DFT (LDA) gives AuAg4In(11-20) surface in P3m1, #156 (5.9 Å thick film) (remark: doubtful) a density of states within about 0.2 eV of the Fermi level of 0.301 states/eV per atom.
DFT (r2SCAN) predicts that Fe2PtPdNi2(1 0 1) surface in P4/mmm, #123 (7.7 Å thick film) has a mean distance to the nearest neighbour of 2.455 Å, a distance between the film's outermost nuclei of 6.427 Å and a shortest distance between two atoms of 2.362 Å.
DFT (LDA) predicts that Ti6CrGa5 in Immm, #71 (remark: doubtful: it includes the strain energy of another functional's geometry) has an energy of formation of -0.44 eV/atom.
PET-OMat-S (machine-learned potential) gives Ti4ZnGe7 in I-4m2, #119 a bulk modulus of 104 GPa.